DFT results

r²SCAN+rVV10 predicts that ordered MgTe0.5S0.5 in P3m1 has an incompressibility of 46 GPa.
DFT-r2SCAN gives BaCaPd4In2 in P-6m2 a single-crystal elastic constant C11 of 117 GPa, a single-crystal elastic constant C12 of 58.7 GPa, a single-crystal elastic constant C13 of 24.7 GPa, a single-crystal elastic constant C33 of 63.4 GPa and a single-crystal elastic constant C44 of 17.2 GPa.
DFT-r2SCAN gives Ru5AuGa6 in Immm a DOS at the Fermi level of 0.28 per eV per atom.
DFT-r2SCAN gives DyTmO2(CN2) in P3m1 an effective mass of holes in the a–b plane of 2.7 mₑ and a m*h,∥c of 3.5 mₑ.
DFT-r2SCAN gives Ti2 Y1 Zn9 in R-3m an average Y Bader charge of 1.62 e, an average Ti Bader charge of 1.14 e and an average Zn Bader charge of -0.43 e.
DFT-r2SCAN gives Ce2 Ge4 Ir1 Pd1 in Amm2 a formation enthalpy of -0.83 eV/atom.
DFT-r2SCAN gives Cu1 Hf5 Rh4 in P4/mmm an absorption cross section per unit volume of a small sphere in water from 400 to 700 nm of 23 μm²/μm³ and an absorption cross section per unit volume of a small sphere in water from 700 to 1350 nm of 5.0 μm²/μm³.
DFT-r2SCAN predicts that Cu1 Li1 O8 Y4 in Cmmm has a calculated band gap Eg of 0.89 eV.
r²SCAN+rVV10 predicts that I6 Mg1 U1 in P-31m has an absolute local spin moment on U including SOC of 1.96 μ_B.
DFT-r2SCAN gives Cu2Zn4Al in Cmmm an imaginary part of the interband dielectric function at 3 eV of 15 and an imaginary part of the interband dielectric function at 5 eV of 4.7.
DFT-r2SCAN predicts that Pd12Ga3Al in P4/mmm has a 3p orbital population per Al atom (occupied states) of 1.9 and an occupied Al 3p band center relative to the Fermi level of -3.91 eV.
DFT-r2SCAN predicts that MnAl2Si in P63/mmc (remark: metallic, and in good metals electrons carry most of the heat) has a B/G ratio of 1.55, a speed of longitudinal sound waves of 7.67 km/s, a shear sound velocity of 4.52 km/s, an average speed of sound of 5.01 km/s, a Debye characteristic temperature of 624 K and a glass limit of κ_lat of 1.6 W/mK.
r²SCAN+rVV10 predicts that In2S3 in Imm2 has a single-crystal elastic constant C11 of 78.2 GPa, a single-crystal elastic constant C12 of 8.1 GPa, a single-crystal elastic constant C13 of 21.2 GPa, a single-crystal elastic constant C22 of 53.0 GPa, a single-crystal elastic constant C23 of 25.2 GPa and a single-crystal elastic constant C33 of 33.5 GPa.
r²SCAN+rVV10 gives C20H26N4O6S2 in P-1 an effective mass of holes at an angle of 6° to [110] of 4.8 mₑ and an effective mass of holes at an angle of 11° to [1−10] of 10 mₑ.
DFT-r2SCAN predicts that Cu2 Pd4 Pt3 in C2/m has a mean interband ε″ (800–2500 nm) of 77.
DFT-r2SCAN predicts that Co1 Pd1 Sn4 in P4/mmm has a bulk modulus B of 86.9 GPa.
DFT-r2SCAN gives Ag5 Sr1 Zn7 in Imm2 an average Sr Bader charge of 1.40 e, an average Ag Bader charge of -0.38 e and an average Zn Bader charge of 0.07 e.
r²SCAN+rVV10 predicts that Br5 Cu1 Sr1 Tl2 in Cmc2_1 has a strontium electric field gradient (Vzz) of 1.73 ×10²¹ V/m², a quadrupole asymmetry parameter for strontium of 0.71, a Sr NQCC (absolute value) of 12.7 MHz, a Sr NQR frequency ν_NQR (highest line) of 2.03 MHz, a copper electric field gradient (Vzz) of 1.79 ×10²¹ V/m² and a quadrupole asymmetry parameter for copper of 0.66.
DFT-r2SCAN gives Bi2 O6 Pd1 Sr1 in R3 an electron DOS effective mass of 2.8 mₑ, an effective density of states for electrons at T = 300 K of 1.2e+20 per cm³, a ΔE to next CB of 0.44 eV, a mh* of 4.8 mₑ, a mh* (DOS) of 6.7 mₑ and an effective valence band density of states (300 K) of 4.4e+20 per cm³.
DFT-r2SCAN gives Au7Zn3 in C2/m a shear modulus G of 16.7 GPa, a modulus of elasticity of 48.3 GPa, a Poisson's coefficient ν of 0.44, a crystal density of 15.9 g cm⁻³, a bulk modulus B of 137 GPa and a universal elastic anisotropy index of 2.2.
r²SCAN shifted to the HSE06 gap gives F6 Li2 Na1 Ru1 in R3 an optical absorption edge at 1 μm⁻¹ (direct transitions only) of 2.83 eV, a calculated energy difference ΔE (absorption onset minus band gap) of 0.01 eV, an optical absorption edge at 10 μm⁻¹ (direct transitions only) of 7.00 eV, a coefficient of direct absorption for 589 nm light of 0.00 per μm and a photovoltaic efficiency limit of a 0.5 μm film from direct optical transitions of 0.9 %.
DFT-r2SCAN predicts that Cr1 Ge1 N1 O1 in Pmc2_1 has a Ge NQCC (absolute value) of 30.5 MHz, a Ge NQR frequency ν_NQR (highest line) of 4.92 MHz, an oxygen electric field gradient (Vzz) of 11.5 ×10²¹ V/m², a quadrupole asymmetry parameter for oxygen of 0.70, an O NQCC (absolute value) of 7.15 MHz and an O NQR frequency ν_NQR (highest line) of 1.99 MHz.
DFT-r2SCAN predicts that Co2 Ni5 Pd1 in Pbam has a plasma frequency of 5.98 eV, an rms Fermi velocity ⟨v_F²⟩^(1/2) of 3.44 ×10⁵ m/s, a product of electrical resistivity ρ and carrier mean free path λ of 6.99 ×10⁻¹⁶ Ω m², a lowest plasma frequency ωp of 5.75 eV, a highest plasma frequency ωp in any direction of 6.14 eV and a best-axis ρλ of 6.54 ×10⁻¹⁶ Ω m².
r²SCAN+rVV10 gives At1 Br2 K3 in P-3m1 a shortest K–Br distance of 3.30 angstrom and a shortest K–At distance of 3.54 angstrom.
DFT-r2SCAN gives Fe2Rh4GaAl in P4/mmm a formation enthalpy of -0.64 eV/atom.
DFT-r2SCAN gives Cu1 In4 in P4/mmm a shortest Cu–In distance of 2.72 angstrom.
r²SCAN+rVV10 gives Np1 Rb2 S6 Tb2 in C2/m an atomic volume of 29.4 A^3/atom.
DFT-r2SCAN gives Na2 Nb4 O19 Se4 in P-1 a single-crystal elastic constant C11 of 125 GPa, a single-crystal elastic constant C12 of 37.3 GPa, a single-crystal elastic constant C13 of 32.9 GPa, a single-crystal elastic constant C22 of 134 GPa, a single-crystal elastic constant C23 of 24.3 GPa and a single-crystal elastic constant C33 of 149 GPa.
DFT-r2SCAN gives Pd9AgAl2 in P4/mmm an atomic volume of 14.8 A^3/atom.
r²SCAN+rVV10 predicts that ordered Mg0.2Hg0.8Te in P3m1 has a shear modulus G of 12.6 GPa, a modulus of elasticity of 34.3 GPa, a Poisson's coefficient ν of 0.36, a crystal density of 7.05 g cm⁻³, a bulk modulus B of 41.7 GPa and a universal elastic anisotropy index of 0.36.
DFT-r2SCAN gives Sc2Ti4In3C3 in C2/c a DOS at the Fermi level of 0.44 per eV per atom.
DFT-r2SCAN gives Hf1 Zn5 in Cmmm a 5d orbital population per Hf atom (occupied states) of 4.2, an occupied Hf 5d band center relative to the Fermi level of -2.10 eV, a 3d orbital population per Zn atom (occupied states) of 10 and an occupied Zn 3d band center relative to the Fermi level of -7.57 eV.